Q: What does r2SCAN with HSE06 band edges give for Ti on Nb's site in tetragonal YNbO4 in I41/a (remark: further charges may be stable)?
A: The transition level above valence band (+1/-1) is 1.08 eV and the transition level below conduction band (+1/-1) is 4.37 eV.

Q: What does r2SCAN with HSE06 band edges give for interstitial H in BaY2Si2O7F2 in P-1, triclinic?
A: The transition level above valence band (+1/-1) is 4.15 eV and the transition level below conduction band (+1/-1) is 2.78 eV.

Task: estimate the r2SCAN+rVV10 result for NiC6N2H4Br2 in Pmc2_1, orthorhombic.
Answer: calculated layer band gap 1.30 eV and calculated layer least direct gap within one spin 1.61 eV

Task: estimate the r2SCAN+rVV10 result for a neutral Se vacancy in SrBiCuSe3 in P21/m (site 2e at 0.78 0.25 0.49, Se-rich).
Answer: unrelaxed formation energy 3.25 eV and change of net moment 0.0 μB

Q: What does DFT (r2SCAN) give for a random solid solution of ZnSn0.25Si0.75P2 in I-42d, tetragonal?
A: The energy of formation is -0.36 eV/atom.

Q: What does r2SCAN with HSE06 band edges give for Mg on Ga's site in Sr2GaSbO6 in I4/m (remark: further charges may be stable)?
A: The emission width at 300 K (electron capture at charge 0) is 0.58 eV.

Task: estimate the DFT (r2SCAN) result for a (20-1) slab of Sr3AuSn3 intermetallic in C2/m, monoclinic (top layer Sr, then Sr2Sn).
Answer: outer atoms move out from slab middle (Sr) -0.07 Å

Q: What does DFT (r2SCAN) give for a (010)-oriented AgAsS surface in Pnma, orthorhombic (top layer AgAsS, then AgAsS)?
A: The tensile surface stress averaged over directions is 0.6 N/m.